r2SCAN run on C3N2Zr8 (C2/m, No. 12), interstitial O atom (O_i) finished: interstitial oxygen binding energy = 6.03 eV, relaxation volume of one O interstitial = -3.8 Å³, change in total magnetic moment of the cell on adding one O atom = 0.00 μB
r²SCAN+rVV10 run on sulvanite Cu3NbSe4 (P-43m) finished: D_calc = 5.63 g/cm^3, energy relative to the most stable decomposition products = -72 meV/atom, cohesive energy = 4.32 eV per atom
r2SCAN run on Ir2O12Y5 (C2/m, No. 12) finished: volume = 13.2 Å³ per atom
r2SCAN run on paranatrolite (Na2Al2Si3O10·3H2O) finished: volume = 11.1 Å³ per atom